Calculated properties

* IrNi (space group Pm-3m): HSE12 (remark: doubtful: a missing or small moment may come from starting with too little spin, or none) volume 12.1 Å³ per atom
* F2H4KNa5 (space group No. 8): r2SCAN volume 14.4 Å³ per atom